{"compound": "alpha-quartz GeO2", "space_group": "P3_221", "system": "neutral interstitial H, supercell size: 27 atoms", "method": "DFT (PBEsol)", "maximum host-atom displacement Δr_max [Å]": 0.368}
{"compound": "NbSiC2", "space_group": "R3m", "system": "neutral interstitial Cu, supercell size: 28 atoms", "method": "DFT (PBE)", "maximum host-atom displacement Δr_max [Å]": 0.659}
{"compound": "α-LiAlO2", "space_group": "R-3m", "system": "neutral Li interstitial, 52-atom cell", "method": "DFT (PBEsol)", "maximum host-atom displacement Δr_max [Å]": 0.438}
{"compound": "TaSbO5", "space_group": "Pm", "system": "neutral interstitial H, supercell size: 28 atoms", "method": "DFT-LDA", "maximum host-atom displacement Δr_max [Å]": 0.133}
{"compound": "Ti2SeS", "space_group": "Imm2", "system": "neutral H interstitial, 32-atom cell", "method": "DFT (PBE)", "maximum host-atom displacement Δr_max [Å]": 0.050}
{"compound": "SiO2", "space_group": "P6_322", "system": "neutral O self-interstitial, supercell size: 36 atoms", "method": "DFT (PBEsol)", "remark": "doubtful: the cell's symmetry or starting geometry may have kept it from a lower structure", "maximum host-atom displacement Δr_max [Å]": 0.304}
{"compound": "ordered AlSe0.75S0.25", "space_group": "P3m1", "system": "neutral Se self-interstitial, supercell size: 32 atoms", "method": "PBE+D3(BJ)", "maximum host-atom displacement Δr_max [Å]": 0.861}
{"compound": "ZrNbO4", "space_group": "P-4m2", "system": "neutral missing O atom (4-fold site), supercell size: 24 atoms", "method": "r2SCAN meta-GGA", "maximum host-atom displacement Δr_max [Å]": 0.453}